InB2As3 (P-3m1) was studied in PBE+D3, where its density of electronic states g(E) within roughly 0.4 eV on either side of the Fermi level equals 0.363 states/eV per atom. Within WC, In2GaP2As (Imm2) (+1.5% biaxial strain in the (001) plane) is found to have a ΔE vs. the undeformed cell of 2.941 meV per atom and a mean biaxial stress (tension positive) of 1.360 GPa. SnSi2O6 (C222) was studied in DFT (r2SCAN), where its computed lowest direct band-gap energy E_dir equals 4.072 eV. trigonal SnGeSSe (P3m1) was studied in DFT-LDA, where its atomic volume equals 23 Å³ per atom.